Formula  Symmetry  System  Theory  Result
monoclinic KSbS2  C2/c  -  r2SCAN+rVV10  net moment 0.00 μB/atom
rhombohedral LaGaO3  -  temperature: 300  r2SCAN meta-GGA  share of the heat-carrying phonons' scattering that is by four-phonon collisions at 300 K by the Boltzmann equation in r2SCAN 17 %; free path beyond which half of the heat is carried at 300 K by the Boltzmann equation in r2SCAN 2.9 nm
YbAlSi  I41md  -  r2SCAN meta-GGA  volume 20.6 Å³/atom
FeSeS  P213  -  r2SCAN meta-GGA  net moment 0.00 μB/atom
tetragonal MgCdSn2P4  I-4  -  HSE06 hybrid DFT  computed band gap 1.69 eV
AlPSe4  I222  -  r2SCAN+rVV10  volume 27.9 Å³/atom
hexagonal Sr2Mn2CuAs3  P63/mmc  -  r2SCAN meta-GGA  computed band gap 0.23 eV
NaGdNiH6  F-43m  -  r2SCAN meta-GGA  net moment 0.00 μB/atom